formula & case & functional & remark & result \\
\hline
amorphous HfO2 with 6.7 OH per 100 Å² of surface & reaction O-[C4H12NSi]* + Hf(NO3)4 → O-Hf(NO3)3* + [C4H12NSi]NO3 at a full inhibitor layer of bis(dimethylamino)dimethylsilane (bound by SiMe2(NMe2)2 + H* → SiC4H12N* + C2H7N; 1.7 per nm²), 1.19 nm² cell & r²SCAN+rVV10 & not checked against measurements; one patch of a glass that a learned potential made & energy change of reaction from isolated reactants to adsorbed products -0.34 eV; reaction energy from the separated reactants to the separated products -0.07 eV \\
bare TiN(100) & reaction [CH2O3S]H* + RuO4 → [CH2O3S]ORuO2(OH)* at a full inhibitor layer of methanesulfonic acid (bound by MeSO3H → CH3SO3* + ½ H2; 5.6 per nm²), 1.78 nm² cell & optB88-vdW//r²SCAN+rVV10 & not checked against measurements & energy change of reaction from isolated reactants to adsorbed products -0.78 eV \\